Calculated properties

At the r²SCAN+rVV10 level, Ti₂CoGa₃ in P6₃/mmc shows a magnetization M of 0.45 μB per atom. According to rVV10, the (11-20) surface of VCoSi in P63mc (7.7 Å film) has a density of states within about 0.2 eV of the Fermi energy of 1.073 states/eV per atom. At the DFT-r2SCAN level, a Pb(Na) center in Fr₂NaAlCl₆ in Fm3̄m (site fraction 1/4) shows a substitutional energy of 4.16 eV. At the DFT-r2SCAN level, Cu₃AgGa₄O₈ in R3̄m shows an enthalpy of formation of -1.48 eV per atom. At the DFT (LDA) level, the (100) surface of V7Sn in I4/mmm (8.5 Å film) shows a work function φ of 4.90 eV. According to DFT-HSE06, a Zr(Hf) center in Heusler HfNi₂Al (site fraction 1/8) has a substitutional energy of 0.05 eV. At the DFT-HSE06 level, a neutral S interstitial in Sc3AsS2 in Immm (30-atom cell, from the pure elements) (remark: doubtful: it includes the strain energy of another functional's geometry) shows a formation enthalpy of 2.46 eV. At the CAM-B3LYP level, Se substituting for Br (2-fold site) in RbLaTl2Br6 in R3 (8.33% Se) (remark: doubtful) shows a calculated largest Eg near the Fermi energy of 4.304 eV. According to DFT-HSE06, the (10-11) surface of Co2CuSn4 in R-3m (7.0 Å film) has a density of states within about 0.2 eV of the Fermi energy of 0.496 states/eV per atom. According to DFT (LDA), Ga-site vanadium in zinc-blende GaN in F4̄3m (site fraction 1/16) (remark: doubtful: it includes the strain energy of another functional's geometry) has a substitutional energy of 0.88 eV. According to DFT-HSE06, a MgRh₂Ni(1 0 0) slab in I4̄m2 (d_slab = 5.6 Å) (remark: doubtful: it includes the strain energy of another functional's geometry) has a specific surface energy of 1.95 J/m^2. At the DFT-PBEsol level, a V(Cu)⁰ center (next to 4 Co, 6 Cu and 2 Ni) in Co₃NiCu₄ in Amm2 (supercell size: 32 atoms, reference: pure elements) shows a formation enthalpy of 1.49 eV. At the r²SCAN+D3(BJ) level, a Li(Te)⁰ center in Li₃HTeO₄ in P2₁/m (36-atom host supercell) shows an average outward displacement of the defect's nearest neighbors of -0.283 angstrom and a largest displacement of a host atom of 0.315 angstrom. At the DFT (LDA) level, a Ge(P) center in PbBiPO₅ in P1̄ (site fraction 1/6) shows a total spin magnetic moment of the cell of 1 μ_B and a maximum local spin moment of 0.222 μ_B. At the DFT (LDA) level, an As(Ge) center in Sr₃GeO in Imma (site fraction 1/8) (remark: doubtful: it includes the strain energy of another functional's geometry) shows a substitutional energy of -0.79 eV. According to DFT-HSE06, a thin film exposing the (110) face of PdNiCu₄ (about 9 Å thick, with zinc in place of the outermost copper) (remark: doubtful) has a density of states within about 0.2 eV of the Fermi energy of 0.216 states/eV per atom.